r²SCAN predicts that a free-standing 0.8 nm thick (0001) film of MoP (space group P-6m2) (5 atomic layers, both faces Mo-terminated, 300 K, current along [11-20], by projection on atomic spheres) (remark: magnetic here, unlike the bulk, perhaps spuriously; functionals differ widely on its moments) has a share of the ballistic conductance (layer 1 from the top, Mo) of 32.8 %, a share of the ballistic conductance (layer 2 from the top, P) of 1.1 % and a share of the ballistic conductance (layer 3 from the top, Mo) of 32.2 %.
GGA-PBEsol predicts that a freestanding 0.8 nm thick membrane with (111) surface orientation, made of cubic cobalt (Co) (space group Fm-3m) (4 monolayers, 300 K, transport along [10-1], projected onto atomic spheres) (remark: a lower magnetic state may have been missed) has a share of the ballistic conductance (layer 1 from the top) of 26.4 % and a share of the ballistic conductance (layer 2 from the top) of 23.6 %.
r²SCAN gives a freestanding 1.77 nm thick membrane with (100) surface orientation, made of cubic cobalt disilicide (CoSi2) (space group Fm-3m) (13-atomic-layer slab, Si termination on both surfaces, 300 K, current ∥ [011], atomic-sphere projection) a share of the ballistic conductance (layer 1 from the top, Si) of 7.3 %, a share of the ballistic conductance (layer 2 from the top, Co) of 14.1 %, a share of the ballistic conductance (layer 3 from the top, Si) of 2.8 %, a share of the ballistic conductance (layer 4 from the top, Co) of 10.5 %, a share of the ballistic conductance (layer 5 from the top, Si) of 2.9 % and a share of the ballistic conductance (layer 6 from the top, Co) of 10.9 %.
r²SCAN predicts that a freestanding 2.99 nm thick membrane with (0001) surface orientation, made of hexagonal ruthenium metal (Ru) (space group P63/mmc) (14 atomic planes, ordered array of 7.9 N adatoms per nm² on the upper surface, at 300 K, current flow in the [11-20] direction, resolved by projecting onto atom-centered spheres) has a share of the ballistic conductance (layer 12 from the top) of 6.8 %, a share of the ballistic conductance (layer 13 from the top) of 6.7 % and a share of the ballistic conductance (layer 14 from the top) of 9.5 %.